{"formula": "intermetallic VMoPtNi", "sg": "No. 47", "xc": "PBEsol+DMFT", "calculated Eg [eV]": 0.0}